According to PBEsol, the wurtzite MgTe(11$\bar{2}$0) surface (20.5 Å film) has a calculated band gap of 2.51 eV. When bulk MgTe (β, wurtzite, P63mc) is measured, the band gap is 3.49 eV (direct). At the r2SCAN level, a (11-20) film of LuLa (about 11 Å thick) shows a calculated band gap of 0.00 eV.